{"compound": "CaMgP₂Se₆", "space_group": "#146", "system": "nanosheet, N = 2 layers", "method": "r2SCAN+rVV10", "mean electron mass [electron masses]": 0.46}
{"compound": "IrRhNi₂", "space_group": "#119", "method": "SevenNet-0 (machine-learned potential)", "remark": "without LO-TO splitting", "top optical phonon [cm⁻¹]": 242}